Simulation summary

molybdenum-doped Zn2SnO4 (P4122) with Mo substituting on 6.25% of Sn sites (7.7×10²⁰ cm⁻³), periodically doped with neutral impurities, r2SCAN cell parameters from before doping, excluding SOC by LAK on r2SCAN geometries (remark: not checked against measurements) -> Mo contribution to the conduction band minimum 0.8 %, Ec(minority spin) − Ec(majority spin) 0.010 eV